Calculated properties

Within PET-MAD-S 1.6 (machine-learned potential), a sheet of HfZrSn2Se8 is found to have an enthalpy of mixing from the two-dimensional end members HfSnSe4 and ZrSnSe4 of the same structure type of -0.665 meV per atom.